{"compound": "the reaction RhCl3* + SiH3* → RhCl2* + SiH3Cl* on Si-terminated MnP-type RhSi(011) (axes b < a < c)", "method": "rev-vdW-DF2", "remark": "this method puts whole depositions too far uphill", "reaction energy E_rxn, non-interacting separate adsorbates [eV]": 0.27}
{"compound": "amorphous MoO3, OH coverage 4.1 nm⁻² (native MoOx model)", "system": "reaction Hf(NMe2)4 → Hf(NMe2)3* + NMe2* (Hf(NMe2)4 = tetrakis(dimethylamido)hafnium) at a full inhibitor layer of ethanol (bound by EtOH + OH* → C2H5O* + H2O; 3.4 per nm²), less one molecule per cell,, simulation cell cross-section 1.46 nm²", "method": "rev-vdW-DF2//r²SCAN+rVV10", "remark": "not checked against measurements; a structure isn't fully relaxed; its electronic state is in doubt; one patch of a glass that a learned potential made; other bonds change too", "ΔEr for forming the adsorbed products from the non-interacting reactants [eV]": -1.87}
{"compound": "reaction Ir(MeCp)(chd)* + O* → Ir(cyclo[CH2CHCHCHCHCH])(MeCp)* + OH* on Ir(211)", "system": "chd: 1,3-cyclohexadiene", "method": "rev-vdW-DF2", "remark": "this method puts whole depositions too far uphill; a pose with a barely broken bond is lower", "reaction energy E_rxn, non-interacting separate adsorbates [eV]": -0.95}
{"compound": "dissociation of adsorbed CH2CHCH2 into adsorbed CH2CHCH and H on the Al/Co-terminated CoAl(110) surface", "method": "optB88-vdW//rev-vdW-DF2", "remark": "not checked against measurements", "reaction energy E_rxn, non-interacting separate adsorbates [eV]": -0.01}
{"compound": "elementary step W(CH3)6* + * → W(CH3)5* + CH3* on tetragonal WSi2(112) with Si termination", "method": "r²SCAN+rVV10//rev-vdW-DF2", "remark": "this method puts whole depositions too far uphill", "reaction energy E_rxn, non-interacting separate adsorbates [eV]": -2.24}
{"compound": "formation of CH2* and C* from CH2C* on the Si-terminated (021) facet of TiSi2 in the C49 structure (axis convention a < c < b)", "method": "RPBE//rev-vdW-DF2", "remark": "not checked against measurements", "reaction energy E_rxn, non-interacting separate adsorbates [eV]": -0.18}
{"compound": "clean TiN(100) surface", "system": "reaction MoO2Cl2 → MoO2Cl* + Cl* at a full inhibitor layer of thiophene (bound by thiophene → C4H3S* + ½ H2; 3.9 per nm²), simulation cell cross-section 1.78 nm²", "method": "rev-vdW-DF2//r²SCAN+rVV10", "remark": "not checked against measurements; its electronic state is in doubt; other bonds change too", "ΔEr for forming the adsorbed products from the non-interacting reactants [eV]": -1.61}
{"compound": "non-crystalline SiO2 with 4.1 surface OH groups per square nanometer", "system": "reaction [C4H9O3P]H* + HfCp(NMe2)3 → [C4H9O3P]Hf(C5H5)(NMe2)2* + HNMe2 (HfCp(NMe2)3 = (cyclopentadienyl)tris(dimethylamido)hafnium) at a full inhibitor layer of butylphosphonic acid (bound by BuPO3H2 + OH* → PC4H10O3* + H2O; 3.4 per nm²), less one molecule per cell,, simulation cell cross-section 1.45 nm²", "method": "optB88-vdW//r²SCAN+rVV10", "remark": "not checked against measurements; one patch of a glass that a learned potential made; the slab has a lower form", "ΔEr for forming the adsorbed products from the non-interacting reactants [eV]": -2.18, "reaction energy including product desorption, relative to the separated reactants [eV]": -1.49}
{"compound": "reaction MoCp(CO)2(NO)* → MoCp(CO)(NO)* + CO* on Mo(111)", "method": "rev-vdW-DF2", "remark": "this method puts whole depositions too far uphill", "reaction energy E_rxn, non-interacting separate adsorbates [eV]": -0.30}
{"compound": "bare (0001) face of ruthenium", "system": "reaction Hf(MeCp)2Me(OMe) → C14H19HfO* + H* (by C-H scission; Hf(MeCp)2Me(OMe) = methoxo(methyl)bis(methylcyclopentadienyl)hafnium) at a full inhibitor layer of acetic acid (bound by AcOH → C2H3O2* + ½ H2; 7.6 per nm²), less one molecule per cell,, simulation cell cross-section 1.57 nm²", "method": "r²SCAN+rVV10", "remark": "not checked against measurements; a product has no bond to the surface, and might desorb", "ΔEr for forming the adsorbed products from the non-interacting reactants [eV]": 0.40}
{"compound": "dissociation of adsorbed AlHCl into adsorbed AlCl and H on Ni(111)", "method": "RPBE//rev-vdW-DF2", "remark": "this method puts whole depositions too far uphill", "reaction energy E_rxn, non-interacting separate adsorbates [eV]": -1.00}
{"compound": "dissociation of adsorbed CH3N(CH)CHCN(CH2)CH3 into adsorbed CH3N(C)CHCN(CH2)CH3 and H on Co(0001)", "method": "optB88-vdW//rev-vdW-DF2", "remark": "not checked against measurements", "reaction energy E_rxn, non-interacting separate adsorbates [eV]": -0.35}
{"compound": "bare (110) face of tungsten", "system": "reaction MoF6 → MoF5* + F* at a full inhibitor layer of acetic acid (bound by AcOH → C2H3O2* + ½ H2; 7.4 per nm²), simulation cell cross-section 1.48 nm²", "method": "optB88-vdW//r²SCAN+rVV10", "remark": "not checked against measurements; the inhibitors move aside, over an unknown barrier", "ΔEr for forming the adsorbed products from the non-interacting reactants [eV]": -0.31}
{"compound": "non-crystalline HfO2 with 6.7 surface OH groups per square nanometer", "system": "reaction O-[C5H13O2Si]* + HfCp2Me2 → O-Hf(C5H5)2Me* + [C5H13O2Si]Me* (HfCp2Me2 = bis(cyclopentadienyl)dimethylhafnium) at a full inhibitor layer of trimethoxy(propyl)silane (bound by Si(nPr)(OMe)3 + H* → SiC5H13O2* + CH4O; 2.5 per nm²), less one molecule per cell,, simulation cell cross-section 1.19 nm²", "method": "r²SCAN+rVV10", "remark": "not checked against measurements; one patch of a glass that a learned potential made", "ΔEr for forming the adsorbed products from the non-interacting reactants [eV]": -0.24}
{"compound": "SiFI2* → SiFI* + I* on the Si-terminated TaSi2(10-12) surface", "method": "RPBE//rev-vdW-DF2", "remark": "not checked against measurements; the surface itself rearranges", "reaction energy E_rxn, non-interacting separate adsorbates [eV]": -0.08}
{"compound": "amorphous Al2O3 with 7.2 OH per nm²", "system": "reaction HCOOH → O2CH* + H* (by O-H scission), 1.11 nm² cell", "method": "rev-vdW-DF2//r²SCAN+rVV10", "remark": "not checked against measurements; one patch of a glass that a learned potential made; the slab has a lower form", "reaction energy with the products still adsorbed and the surface annealed, referenced to the separated reactants [eV]": -1.35}
{"compound": "bare (111) face of platinum", "system": "reaction BuSH → SBu* + H* (by S-H scission; BuSH = butanethiol), simulation cell cross-section 1.07 nm²", "method": "r²SCAN+rVV10", "remark": "not checked against measurements; its electronic state is in doubt", "ΔEr for forming the adsorbed products from the non-interacting reactants [eV]": -2.66}
{"compound": "2×1-reconstructed Ge(001), otherwise H-terminated", "system": "reaction SiH2(g) → SiH2* (addition to dangling bonds; the Si atom bridges the two sites) at the two atoms of one dimer (bare Ge and bare Ge), periodic surface cell, 2.56 nm²", "method": "HSE06-D3(BJ)//r²SCAN+rVV10 with a ωB97M-V cluster correction", "remark": "not checked against measurements; a structure isn't fully relaxed", "reaction energy with the separated reactants as the zero of energy, to the product [eV]": -2.98}
{"compound": "otherwise clean Si(001)-2×1 with in-plane strain ε∥ = +1.5%", "system": "reaction Cl* + H* → HCl(g) (recombinative desorption) at the two atoms of one dimer (Si-Cl and Si-H), periodic surface cell, 2.44 nm²", "method": "r²SCAN+rVV10", "remark": "not checked against measurements", "energy change of reaction, final state = separated products [eV]": 2.95, "energy change of reaction up to the adsorbed products [eV]": 2.84, "energy needed to release the adsorbed product into the gas phase [eV]": 0.10}
{"compound": "non-crystalline Ta2O5 with 4.7 surface OH groups per square nanometer", "system": "reaction HfCp2Cl2 → Hf(C5H5)2Cl* + Cl* (HfCp2Cl2 = dichlorobis(cyclopentadienyl)hafnium), simulation cell cross-section 1.27 nm²", "method": "ωB97M-V//r²SCAN+rVV10", "remark": "not checked against measurements; one patch of a glass that a learned potential made; the slab has a lower form", "ΔEr for forming the adsorbed products from the non-interacting reactants [eV]": -1.48}
{"compound": "dissociation of SiBrCl* into SiCl* and Br* on the Si-terminated TiSi(210) surface (lattice parameters b < c < a)", "method": "rev-vdW-DF2", "remark": "not checked against measurements", "reaction energy E_rxn, non-interacting separate adsorbates [eV]": 0.03}
{"compound": "non-crystalline TiO2 with 4.1 surface OH groups per square nanometer", "system": "reaction [C6H6N]* + MoO2Cl2 → Cl* + [C6H6N]MoO2Cl at a full inhibitor layer of aniline (bound by aniline + OH* → C6H6N* + H2O; 2.7 per nm²), less one molecule per cell,, simulation cell cross-section 1.46 nm²", "method": "optB88-vdW//r²SCAN+rVV10", "remark": "not checked against measurements; one patch of a glass that a learned potential made; the separated products may be too high", "reaction energy including product desorption, relative to the separated reactants [eV]": -0.21}
{"compound": "non-crystalline InGaZnO4 with 6.9 surface OH per nm²", "system": "reaction O-H* + TiCl4 → O-TiCl3* + HCl (first ligand exchange), periodic surface cell, 1.16 nm²", "method": "r²SCAN+rVV10", "remark": "not checked against measurements; one patch of a glass that a learned potential made; other bonds change too", "E_rxn (separated products vs. separated reactants) [eV]": -1.41, "energy of reaction from isolated reactants to adsorbed products, before any product desorbs [eV]": -1.55, "energy needed to release the adsorbed product into the gas phase [eV]": 0.14}
{"compound": "otherwise clean (2×1)-Si(001) with a lone Sn atom right below the active site", "system": "reaction H* + H* → H2(g) (recombinative desorption) at neighbouring atoms of two dimers in one row (Si-H and Si-H), periodic surface cell, 2.36 nm²", "method": "RPBE//r²SCAN+rVV10", "remark": "not checked against measurements", "energy change of reaction, final state = separated products [eV]": 1.23, "energy change of reaction up to the adsorbed products [eV]": 1.25, "energy needed to release the adsorbed product into the gas phase [eV]": -0.03}